First-principles data

compound  symmetry  functional  valence-band separation Ev1 − Ev2 within the VBM spin channel [eV]
CuCrGeS₄  Imma, no. 74  r2SCAN meta-GGA  0.00
UNb₂O₆  C2/m, no. 12  r2SCAN+U  0.02
Gd₂H₂Br₃Cl  P3m1, no. 156  r2SCAN+rVV10  0.18
Na₂ZnCoF₇  Imma, no. 74  r2SCAN+U  0.03